Compound  Space group  Theory  C_abs/V of a small sphere in water (400–700 nm) [μm²/μm³]  C_abs/V of a small sphere in water (700–1350 nm) [μm²/μm³]
Ga5Sc6Zn  Cmmm  r²SCAN  13  3.0
BeBiNb  Cmcm  r2SCAN+rVV10  11  5.5
AuHf6Sn2  P-62m  r²SCAN  16  4.7
Co3O8Te  R-3m  r2SCAN+U+rVV10  1.8  1.9
MnTa4W  P4/mmm  r²SCAN  10  4.5
Ag5Zn3  P4/mmm  r²SCAN  26  0.55
Ga2LaZn2  P4/nmm  r²SCAN  13  5.6
In3Zn  Pnma  r²SCAN  4.6  1.1
Au2In2Ni3  R-3m  r²SCAN  21  5.9
Ni12Pd2Si7  P-6  r²SCAN  18  6.1
Sr6In5Ga  Cmmm  r²SCAN  29  6.5
Al5Mg2Pt3  Cmc21  r²SCAN  20  3.7
CaOsSi  P4/nmm  r²SCAN  19  6.4
FeNb2Pt  P4/mmm  r²SCAN  11  3.7
AgPdSb2Sr  P4/nmm  r²SCAN  20  9.3
AuCa2MgN  P4/mmm  r²SCAN  22  21
ScZn2Zr2  Cmcm  r²SCAN  14  4.5
Ir9Sc2Ta  P4/mmm  r²SCAN  10  4.3
Fe2GaSc  Pmma  r²SCAN  16  5.1
Mg9InSn2  P4/mmm  r²SCAN  7.9  3.6
IrNb5  Cmmm  r²SCAN  10  3.3
Ga4LaNi3  P4/mmm  r²SCAN  20  5.0
Ni5SnTe2  I4/mmm  r2SCAN+rVV10  26  4.0
Nb2WMo  F-43m  r²SCAN  11  4.1
Al12AuLa4  Im-3m  r²SCAN  12  3.9
Ni2PSr  R-3m  r²SCAN  26  6.4
Hf5NiSb3  P63/mcm  r²SCAN  14  5.5
Mg5RhAu6  Immm  r²SCAN  15  3.4
Mg2ZrPd  Cmcm  r²SCAN  21  4.3
S2SnZr  R-3m  r²SCAN  26  8.6
Ga2La3Rh4  C2/m  r²SCAN  14  5.5
Au2Ca2Mg  C2/m  r²SCAN  40  4.2